Simulation summary

Formula, Symmetry, System, Method, Remark, Result
Ce-doped polar orthorhombic Hf0.5Zr0.5O2 (Pca2₁) with Ce on 18.8% of cation sites, -, "unstressed, disorder represented by a single Hf13Zr13Ce6O64 quasirandom cell", r²SCAN, -, lattice parameter a 5.319 Å; unit-cell dimension along the b axis 5.139 Å; lattice constant c 5.163 Å
a-GaZnO (Ga:Zn = 5:1), -, "Ga atom (neighbours O at 1.83, 1.83, 1.85 and 1.91 Å; nearest metal Ga at 2.96 Å; 3.72 Å from the defect) at an O vacancy (charge +1; the missing O was bonded to 2 Ga and 1 Zn; nearest metals Ga at 1.6 Å, Ga at 1.7 Å, Zn at 2.2 Å, Ga at 2.9 Å and Ga at 3.2 Å)", LAK on r²SCAN geometries, a learned potential made the glass; this form is never the stable one in HSE06, s-orbital spin population in the atom's PAW sphere 0.006 electrons; p-projected spin density integrated over the atomic PAW sphere 0.004 electrons; d spin density integrated over the atom's PAW sphere 0.001 electrons
isolated neutral Te–Bi diatomic system, -, "lowest state found, impact parameter b = 0, vs. Ecm", scalar-relativistic MP2, not checked against measurements, r_min at 300 eV 1.056 Å
gas-phase dissociative electron attachment e⁻ + GeHEt → GeH⁻ + C2H5, -, -, PBE0-D3(BJ)//ωB97X-D3(BJ), not checked against measurements, thermochemical onset at 0 K 1.24 eV
gaseous BF3⁻, -, "doublet, anion of: boron trifluoride", ωB97X-D3(BJ), the ion is at best metastable, B–F interatomic distance (central atom to ligand) 1.397 Å; θ_F-B-F 112 degrees
reaction IrH(PF3)(g) + e⁻ → Ir(PF3)⁻(g) + H(g), -, -, B2GP-PLYP-D3(BJ)//ωB97X-D3(BJ), not checked against measurements; a ground state's spin is unsure, thermochemical onset at 0 K 1.27 eV
isolated neutral Cs–Hg diatomic system, -, "lowest-energy state found, μ > 0 for Hg(δ+) polarity", scalar-relativistic r²SCAN, -, net electric dipole at a pair distance of 0.4 Å -1.91 D; net electric dipole at a pair distance of 0.45 Å 0.01 D; net electric dipole at a pair distance of 0.5 Å -0.26 D; net electric dipole at a pair distance of 0.6 Å -2.55 D; net electric dipole at a pair distance of 0.7 Å -1.16 D; net electric dipole at a pair distance of 0.8 Å 1.95 D
dissociation of adsorbed Si3H8 into adsorbed SiH3SiHSiH3 and adsorbed H on the Si-terminated (021) surface of C49-TiSi2 (indexed with a < c < b), -, -, rev-vdW-DF2, further bonds break past the saddle, silicon-hydrogen distance in the activated complex (bond being broken) 1.89 Å; magnitude of the TS imaginary frequency with the slab atoms held fixed 34 1/cm; total net Bader charge of the adsorbed species in the TS geometry -0.69 e; zero-point energy correction to the forward activation energy -0.01 eV
bare amorphous InGaZnO4, -, "etch step HF(g) → F (on 1 In and 1 Zn) + H (on 1 O) (HF splitting its H-F bond, starting over In and O), 1.16 nm² cell", rev-vdW-DF2//r²SCAN+rVV10, not checked against measurements; one patch of a glass that a learned potential made, adsorption energy before reaction (negative if bound) -0.70 eV; reaction energy from the separated reactants to the product -1.40 eV
"H-precovered 4H-SiC(000-1) surface with bilayer steps, bare only where the reaction needs open sites", -, "reaction PH3(g) → PH2* + H* (dissociative adsorption) at two neighbouring atoms of a step's edge (bare Si and bare Si), A = 2.62 nm² per surface cell", RPBE//r²SCAN+rVV10, r2SCAN+rVV10 missed its lab check on barriers; a barrierless path may exist; a spin crossing wasn't calculated, activation barrier from the adsorbed state 0.30 eV; reverse barrier 2.53 eV
substitutional fluorine impurity (F_O) in an amorphous oxide of In and Zn in the atomic ratio 1:1, -, site mean, r²SCAN, a learned potential made the glass; not checked against measurements, "ΔE_rxn of O vacancy filling (½F2 reference, charge +2 → +1, EF = EC, negative when favored) -4.24 eV"
an adatom of I on free-standing monolayer h-BN, -, -, dielectric-dependent range-separated hybrid r²SCAN, the conduction band edge is a weakly bound state; such values missed their lab check, trap depth Ec − Et (+1/0) 6.97 eV; trap depth Ec − Et (0/-1) 3.72 eV
dissociative electron capture by TaI to give Ta + I⁻ in the gas phase, -, -, r²SCAN-D4//ωB97X-D3(BJ), "not checked against measurements; includes a large, rough spin-orbit shift; a ground state's spin is unsure; an atom's spin-orbit lowering may be too small", thermochemical onset at 0 K -0.05 eV
reaction CH3C* + O* → CH2C* + OH* on the Rh(211) surface, -, -, harmonic transition-state theory on optB88-vdW//rev-vdW-DF2, the same calculation in rev-vdW-DF2 missed its lab check on barriers, "log10(kf/s⁻¹) at 200 °C, per site at unit coverages 4.7; log10(kf/s⁻¹) at 300 °C, per site at unit coverages 6.0; log10(kf/s⁻¹) at 400 °C, per site at unit coverages 7.0; log10(k_rev/s⁻¹) at 300 °C, per site at unit coverages 5.2"
V_O + N near the interface of a-Al2O3 on bixbyite In2O3(001), -, 0.0 Å past interface 1 into the bixbyite In2O3, HSE06, one site in one model, "net spin magnetic moment in charge state 0 1 μ_B; nearest-neighbor distance of the N atom, to Al, charge state 0 1.879 Å; atomic charge of N in the intrinsic atomic orbital basis, charge state 0 -0.68 e; Hirshfeld spin on the main spin-bearing atom, N, q = 0 0.82 μ_B"
Rh2P, Fm-3m, -, TASK, not checked against measurements, "ρ₀ × λ, isotropic constant electron mean free path 9.62 ×10⁻¹⁶ Ω m²"
the gas-phase dissociative electron attachment e⁻ + LuH → Lu + H⁻, -, -, r²SCAN-D4//ωB97X-D3(BJ), "not checked against measurements; includes a large, rough spin-orbit shift; an atom's spin-orbit lowering may be too small", thermochemical onset at 0 K 2.23 eV
a-InGaZnO (In:Ga:Zn = 1:1:2), -, "Zn atom (neighbours O at 2.03, 2.06, 2.08, 2.14 and 2.48 Å; nearest metal Zn at 2.93 Å; 2.38 Å from the defect) at interstitial H (charge 0; as H on metal; nearest metals Zn at 1.8 Å, Zn at 2.4 Å, Zn at 2.4 Å, Zn at 2.7 Å and Zn at 3.1 Å)", HSE06 on r²SCAN geometries, a learned potential made the glass; this form is never the stable one in HSE06, s-orbital spin population in the atom's PAW sphere -0.003 electrons; p-projected spin density integrated over the atomic PAW sphere -0.002 electrons; d spin density integrated over the atom's PAW sphere 0.004 electrons
perovskite SrTiO3 with 4 Ca for Sr in 8 formula units, -, "one quasi-random cell, (110) film at 0% biaxial strain, space group Pm, pseudocubic axes a ≤ b, single domain at 0 K and fixed strain", r²SCAN+rVV10 with PBEsol's Born charges and ε∞, "this method missed its lab check; the perovskite cell's tilts and polarity may come from its cation order; for one orientation of the dopants; the cell is polar, so this may be a frozen ferroelectric's response; omits the quantum motion that keeps real SrTiO3 non-polar", large-signal out-of-plane permittivity over ±1 MV/cm 120; induced OOP polarization at 1 MV/cm (dielectrically stiffer sense) 9.37 μC/cm2; stored energy density at an out-of-plane field of 1 MV/cm in the stiffer direction 4.13 J/cm³
Rh(CH2CHCH)(CO)2* → Rh(CO)2* + CH2CHCH* on Al/Rh-terminated RhAl(110), -, -, harmonic transition-state theory on optB88-vdW//rev-vdW-DF2, the same calculation in rev-vdW-DF2 missed its lab check on barriers; the saddle has no imaginary mode on a rigid slab, "base-10 logarithm of the forward reaction rate constant in s⁻¹ at 200 °C 8.5; base-10 logarithm of the forward reaction rate constant in s⁻¹ at 300 °C 9.2; base-10 logarithm of the forward reaction rate constant in s⁻¹ at 400 °C 9.8; log10(k_rev/s⁻¹) at 300 °C, per site at unit coverages 10.5"
O-vacancy defect in an a-In-Ga-O film composition of In:Ga = 3:1 (atomic), -, "N = 180 atoms, sample 6", HSE06, a learned potential made the glass; not checked against measurements; the RPA puts such levels lower in energy, "Ec − E(+2/0), lowest-energy site for each charge state -0.35 eV"
monoclinic (P21/c) Hf0.25Zr0.75O2 with uncompensated vacancies on 3.12% of the O sites, -, "stress-free, one quasi-random Zr24Hf8O62 cell", r²SCAN+rVV10, -, monoclinic angle β 99.1 degrees; unit-cell volume per cation site 34.75 Å³
CH3Br adsorbed on the Si-terminated TaSi2(10-12) surface, -, -, rev-vdW-DF2, -, shortest Br–Ta bond length between adsorbate and surface 2.88 Å; d_C–H of the adsorbed species 1.09 Å; d_C–Br of the adsorbed species 1.99 Å
surface reaction CF3C(O)CCOH_ads → CF3C(O)CCO_ads + H_ads on single-crystal Ir(211), -, -, RPBE//rev-vdW-DF2, not checked against measurements, reaction energy for separately adsorbed reactants and products -0.61 eV
the gas-phase dissociation Ge2H6⁻ → GeH2(GeH3) + H⁻, -, -, ωB97M-V//ωB97X-D3(BJ), not checked against measurements; the ion is at best metastable, fragmentation energy at 0 K 2.44 eV
surface reaction CH3Cl_ads → CH3_ads + Cl_ads on single-crystal Mo(321), -, -, RPBE//rev-vdW-DF2, not checked against measurements, reaction energy for separately adsorbed reactants and products -2.73 eV
W(110) (clean surface), -, "reaction [S]* + AlMe2(OiPr) → Me* + [S]AlMe(OiPr)* (AlMe2(OiPr) = isopropoxodimethylaluminium) at a full inhibitor layer of butanethiol (bound by BuSH → C4H9* + S* + ½ H2; 2.7 per nm²), A = 1.48 nm² per cell", r²SCAN+rVV10, not checked against measurements, "reaction energy with the products still adsorbed, referenced to the separated reactants 0.16 eV"
a-Al2O3 (7.2 OH/nm²), -, "reaction MoCl5 → MoCl4* + Cl* at a full inhibitor layer of hexafluoroacetylacetone (enol) (bound by Hhfac + OH* → C5HO2F6* + H2O; 2.7 per nm²), less one molecule per cell,, A = 1.11 nm² per cell", rev-vdW-DF2//r²SCAN+rVV10, not checked against measurements; in the adsorbed product the ligand only bridges to the surface; one patch of a glass that a learned potential made; the slab has a lower form, "reaction energy with the products still adsorbed, referenced to the separated reactants -0.14 eV"
Si(111) with one H on each top Si atom, -, "etch step (*Si)3SiH + HF(g) + NH3(g) → (*Si)3SiF + H2(g) + NH3(g) (HF replacing H, with NH3 as the proton's relay), surface area of 1.15 nm² per cell", rev-vdW-DF2//r²SCAN+rVV10, r2SCAN+rVV10 missed its lab check on barriers, intrinsic activation energy (relative to the adsorbed reactant) 0.68 eV; energy of the transition state relative to the isolated reactants -0.14 eV; energy barrier of the back reaction from the adsorbed products 1.06 eV
unsupported (110) nanosheet of 10 cation layers taken from cubic rock-salt MgO (Fm-3m), -, "2 by 2 cell, top and bottom faces each with 2 × (peroxidic O added) per 50 Å² cell", r²SCAN+rVV10, not checked against measurements, "⟨q_Bader⟩ of cations in cation layer 1 (surface layer = 1, average of both faces) 1.66 e; ⟨q_Bader⟩ of cations in cation layer 2 (surface layer = 1, average of both faces) 1.67 e; ⟨q_Bader⟩ of cations in cation layer 3 (surface layer = 1, average of both faces) 1.67 e; ⟨q_Bader⟩ of cations in cation layer 4 (surface layer = 1, average of both faces) 1.67 e; ⟨q_Bader⟩ of cations in cation layer 5 (surface layer = 1, average of both faces) 1.67 e"
"dissociative electron ionisation of an isolated SiClBr2I molecule into SiClBr2⁺, atomic iodine and 2 outgoing electrons", -, -, ωB97M-V//ωB97X-D3(BJ), not checked against measurements, thermochemical onset at 0 K 10.58 eV
"H2S adsorbed on fluorinated hexagonal La2O3(0001), with 15.0 F per nm²", -, "adsorbed as the whole molecule, 0.83 per square nanometre", r²SCAN+rVV10, "one of several forms of this termination; the surface is metastable, as it has a lower form", "q_ads (Bader, net) 0.07 e; ΔE_vac on adsorption -0.37 eV"